Task: estimate the r2SCAN+rVV10 result for hydroxylated α-phase Al2O3(0001) with 15.3 bridging OH per nm², after replacing 15.3 OH per nm² with Cl (cell area 1.37 nm²) (remark: a rebuilt layer, which a real surface needn't reach).
Answer: mean Bader charge before the modification (surface Al bonded to 2 Cl of the added atoms) 2.60 e, mean Bader charge after the modification (surface Al bonded to 2 Cl of the added atoms) 2.56 e, mean length of the intact back bonds to O before the modification (surface Al bonded to 2 Cl of the added atoms) 1.892 Å and mean length of the intact back bonds to O after the modification (surface Al bonded to 2 Cl of the added atoms) 1.830 Å

Q: What does r2SCAN+rVV10 give for initially clean m-HfO2(001) with 11.4 HCl/nm² adsorbed (rearranged structure) (cell area 1.05 nm²) (remark: a rebuilt layer, which a real surface needn't reach)?
A: The mean Bader charge before the modification (surface Hf bonded to 1 Cl of the added atoms) is 2.64 e, the mean Bader charge after the modification (surface Hf bonded to 1 Cl of the added atoms) is 2.71 e, the mean length of the intact back bonds to O before the modification (surface Hf bonded to 1 Cl of the added atoms) is 2.099 Å and the mean length of the intact back bonds to O after the modification (surface Hf bonded to 1 Cl of the added atoms) is 2.107 Å.